Computed values

Calculations on P substituting for O in GdVO4 in I41/amd (1 in 24) with DFT-PBEsol yield a total magnetic moment per cell of 43 μB and a largest atomic spin magnetic moment of 6.879 μB. Calculations on AuSrSbTe3 in P2_1/m with mTASK (remark: doubtful) yield a hole effective mass mh* harmonically averaged over directions of 0.563 mₑ. Calculations on the (001) surface of WPd4 in I4/m (9.6 Å film) with DFT (LDA) yield a workfunction of 5.3 eV. Calculations on Cu_i[0] in BiOsBaO6 in P312 (27-atom cell) with DFT-r2SCAN yield an average DOS within approximately ±0.4 eV of the Fermi level of 0.184 states/eV per atom, a DOS spin polarization near EF of 81.55 %, a total magnetic moment per cell of 4 μB and a largest atomic spin magnetic moment of 0.765 μB. Calculations on the (10-10) facet of InRhLa in P-62m (13.1 Å film) with DFT-r2SCAN yield a calculated VBM–CBM gap of 0.0 eV. Calculations on MgZr3Pt2PdIn2 in Amm2 with r²SCAN+SOC (remark: doubtful: it includes the strain energy of another functional's geometry) yield a heat of formation of -0.8 eV per atom. With DFT-r2SCAN, we obtain for Pt5Ti3 in P4/mmm an average DOS within approximately ±0.4 eV of the Fermi level of 0.524 states/eV per atom. With DFT-r2SCAN, we obtain for Mg4Pd5Bi4 in R3m an average DOS within approximately ±0.4 eV of the Fermi level of 0.342 states/eV per atom. With DFT (LDA), we obtain for the (001) facet of AgNiO2 (silver nickel oxide) in C2/c (7.4 Å film) an average DOS within approximately ±0.2 eV of the Fermi level of 0.457 states/eV per atom, a DOS spin polarization near EF of 14.52 % and a largest atomic spin magnetic moment of 0.647 μB. Calculations on a neutral O vacancy (5-fold site) in Ba3LaFe2O9 in P-3m1 (30-atom cell) with DFT-PBEsol yield a maximum change in position of a host atom of 0.175 Å. Calculations on Zn2Hg3S5 in Cm with PET-OMat-S (machine-learned potential) yield a mean atomic volume of 24 Å³ per atom. With DFT-PBEsol, we obtain for AgAuTa2S6 in C2/m a mean atomic volume of 18 Å³ per atom.